DFT results

At the r2SCAN+rVV10 level, the reaction SiMe(NMe2)3 → SiMe(NMe2)2* + NMe2* (SiMe(NMe2)3 = tris(dimethylamino)(methyl)silane) on non-crystalline HfO2 with 6.7 surface OH groups per square nanometer (slab cell with a surface area of 1.19 nm²) (remark: one patch of a glass that a learned potential made) shows a Bader atomic charge of the Hf atom taking part in the reaction, at the transition state of 2.69 e, a Bader atomic charge of the O atom taking part in the reaction, at the transition state of -1.49 e, a Bader atomic charge of the Si atom taking part in the reaction, at the transition state of 3.11 e and a Bader atomic charge of the N atom taking part in the reaction, at the transition state of -1.25 e.